compound; space group; case; method; result
Co9CuPd2; Immm; -; EAM (force field); bulk modulus B 167 GPa
Cs4Na2Li2TeSe3; Fmm2; at 3 GPa; HSE06; lowest optical-branch frequency at the BZ center (negative for an imaginary mode) 50.18 cm⁻¹